silver hexacyanoiridate (Ag₃Ir(CN)₆) (space group C2/m) by r²SCAN => electronic permittivity 3.27, lowest optical vibration at Γ 40 cm⁻¹, highest vibration at Γ, with the longitudinal shift 2261 cm⁻¹
Nb₂CH (space group P3m1) by GGA-PBEsol => product of λ and the phonons' mean square energy 721 meV², logarithmic mean energy of the phonons that couple 30.5 meV